Relaxed structures from a DFT study of the gas-phase ligand exchange Ni(CH2CHCH2)Cp + In(CH3)3 → Ni(CH3)Cp + In(CH2CHCH2)(CH3)2

They can include metastable forms and fragments. Learned potentials proposed many of the starting structures.

A free molecule (5 C, 11 H and 1 In atoms, singlet), relaxed in ωB97X-D3(BJ):
17
pbc="F F F"
In 0.298 0.718 -0.357
C 1.077 -1.314 -0.528
H 0.709 -1.772 -1.457
H 2.162 -1.441 -0.438
C 0.332 -1.768 0.68
H 0.91 -1.836 1.613
C -1 -1.966 0.758
H -1.637 -1.911 -0.132
H -1.481 -2.235 1.702
C -1.353 1.164 -1.653
H -1.892 0.243 -1.92
H -0.98 1.619 -2.585
H -2.06 1.869 -1.192
C 1.109 1.987 1.172
H 0.395 2.762 1.489
H 2.015 2.49 0.798
H 1.397 1.39 2.05

The reactants' complex (11 C, 19 H, 1 In and 1 Ni atoms, singlet), relaxed in ωB97X-D3(BJ):
32
pbc="F F F"
Ni 0.43 0.235 1.233
C -0.958 -0.638 2.352
H -0.546 -0.538 3.363
H -1.338 -1.627 2.086
C -1.464 0.499 1.683
H -2.182 0.388 0.869
C -0.75 1.708 1.848
H -0.325 1.962 2.825
H -0.968 2.55 1.186
C 2.459 0.158 1.864
H 2.785 0.311 2.892
C 2.054 -1.076 1.283
H 2.047 -2.046 1.778
C 1.743 -0.852 -0.104
H 1.508 -1.627 -0.833
C 1.866 0.536 -0.351
H 1.727 1.045 -1.303
C 2.267 1.165 0.881
H 2.447 2.231 1.01
In -0.835 -0.281 -1.604
C -1.902 -1.961 -0.759
H -1.201 -2.621 -0.224
H -2.712 -1.682 -0.068
H -2.346 -2.549 -1.58
C 0.486 -0.804 -3.243
H -0.058 -0.661 -4.193
H 0.8 -1.859 -3.2
H 1.391 -0.179 -3.292
C -1.519 1.77 -1.586
H -1.871 2.038 -2.596
H -2.343 1.958 -0.881
H -0.689 2.447 -1.335
